Calculated properties

Ba2SrCaP2O [Cmcm] by MS-PBEl => energy relative to the Immm order -7.467 meV/atom
ordered Hg<sub>0.4</sub>Cd<sub>0.6</sub>Te [No. 160] by PET-OMAD-S (machine-learned potential) => volume 34.4 Å³/atom
ordered In<sub>0.4</sub>Ga<sub>0.4</sub>Al<sub>0.2</sub>Sb [No. 20] by WC => calculated band gap 0.00 eV
Pt<sub>2</sub>Si<sub>3</sub> [No. 164], in the Pt<sub>2</sub>Al<sub>3</sub> lattice by BLYP => density of states within about 0.2 eV of the Fermi level 0.488 states/eV per atom
TiSn2S6 [R-3] by r2SCAN+D3(BJ) => calculated smallest direct gap 0.700 eV
hexagonal dilithium peroxide, +0.75% strain applied along the [1-100] axis by GLLB-SC (remark: doubtful) => hole mass (harmonic mean over directions) 2.873 m_e
Hf<sub>4</sub>NbC<sub>3</sub>N<sub>2</sub> [No. 166] by SevenNet-0 (machine-learned potential) (remark: without LO-TO splitting) => highest zone-center phonon frequency 609 cm-1
Os<sub>2</sub>Rh<sub>5</sub>Cu [No. 139] by PBEsol => density of states within about 0.4 eV of the Fermi level 1.291 states/eV per atom
Fe<sub>6</sub>In<sub>2</sub>SnSb [No. 187], FM by r2SCAN => volume 17.1 Å³/atom
Ga2Mg5Bi [I4/mmm], +0.8% biaxial strain in the (001) plane by r2SCAN => strain normal to the (001) plane -0.670 %
AlB<sub>4</sub>N<sub>3</sub>As<sub>2</sub> [No. 160] by SCAN+rVV10 => formation energy -0.32 eV/atom
FeNi<sub>3</sub>S<sub>4</sub> [No. 215], +3% (001) biaxial strain by MGGAC (remark: doubtful) => density of states within about 0.2 eV of the Fermi level 0.504 states/eV per atom, largest spin moment on one atom 2.527 μB